Simulation summary

C₆MoTi₅ in C2/m
functional: DFT (PBE)
softest optical mode frequency at q = 0 (negative if unstable): 196.5 1/cm

LaLuAl2O6 in R32
functional: DFT (PBE)
softest optical mode frequency at q = 0 (negative if unstable): -116.6 1/cm
average electronic part of the relative permittivity: 4.329
long-wavelength refractive index n_∞ averaged over polarisation directions: 2.081
birefringence (n_e − n_o): -0.039

NiCo5Pd2 in P3m1
functional: MACE-MPA-0 (machine-learned potential)
softest optical mode frequency at q = 0 (negative if unstable): 43.55 1/cm

alpha-tungstia in P4/ncc, under 8 GPa
functional: DFT (PBEsol)
softest optical mode frequency at q = 0 (negative if unstable): -73.02 1/cm